DFT results

TiZr2N in Immm; hybrid DFT (HSE06); lowest optical phonon frequency at Γ (imaginary shown as negative): 175.6 cm⁻¹
InAl2NAs2 in P3m1, -1% biaxial strain in the (0001) plane; DFT (PBEsol); lowest optical phonon frequency at Γ (imaginary shown as negative): 50.91 cm⁻¹
Sc2ZrMg intermetallic in Pmmm, no. 47; DFT (PBEsol); lowest optical phonon frequency at Γ (imaginary shown as negative): 112.6 cm⁻¹; electron-phonon coupling constant λ: 0.888; electronic MFP λ_e (T = 300 K): 1.642 nm
Cs2K2ZnP2 (cesium potassium zinc phosphide) in R-3m, no. 166; DFT (PBEsol); lowest optical phonon frequency at Γ (imaginary shown as negative): 40.57 cm⁻¹
Li3NbSe2Te2 in Cmm2; DFT (r2SCAN); lowest optical phonon frequency at Γ (imaginary shown as negative): 40.32 cm⁻¹; mean clamped-ion dielectric constant: 3.786; directionally averaged long-wavelength refractive index: 1.946
Ba2HfZrO6 (barium hafnium zirconium oxide) in P4/mmm, no. 123, -2.4% (001) biaxial strain; DFT (r2SCAN); lowest optical phonon frequency at Γ (imaginary shown as negative): -52.91 cm⁻¹
Sr2Cr3As2O2 in I-4m2, no. 119, at p = 8 GPa; DFT (PBEsol); lowest optical phonon frequency at Γ (imaginary shown as negative): 59.34 cm⁻¹
ZrRu2Sn intermetallic in Fm-3m, no. 225, -0.5% (001) biaxial strain; HISS; lowest optical phonon frequency at Γ (imaginary shown as negative): 195.6 cm⁻¹
Ca2HfSe4 in I4/mmm; DFT (PBEsol); lowest optical phonon frequency at Γ (imaginary shown as negative): -85.12 cm⁻¹
NbAsO5 in P4/n, no. 85; DFT (PBEsol); lowest optical phonon frequency at Γ (imaginary shown as negative): 91.60 cm⁻¹
Ti4Ni4In2BiSb in I-4, no. 82, -1.5% (001) biaxial strain; CHGNet 0.3.0 (machine-learned potential); lowest optical phonon frequency at Γ (imaginary shown as negative): 48.42 cm⁻¹
Sr2InTaO6 (strontium indium tantalum oxide) in Fm-3m, no. 225; DFT (PBEsol); lowest optical phonon frequency at Γ (imaginary shown as negative): -175.7 cm⁻¹
Cs2GaCl5 (cesium gallium chloride) in I4mm, no. 107; PET-OMAD-S (machine-learned potential); lowest optical phonon frequency at Γ (imaginary shown as negative): 36.76 cm⁻¹
LaIrGa3 intermetallic in I4mm, no. 107; MACE-MPA-0 (machine-learned potential); lowest optical phonon frequency at Γ (imaginary shown as negative): 67.03 cm⁻¹
Y2ScRh3Ni3In3 in Imm2, no. 44, +1% (010) biaxial strain; DFT (PBEsol); lowest optical phonon frequency at Γ (imaginary shown as negative): 53.25 cm⁻¹
Sn3Ge5 in Cm, +2% biaxial strain in the (001) plane; DFT (r2SCAN); lowest optical phonon frequency at Γ (imaginary shown as negative): 45.20 cm⁻¹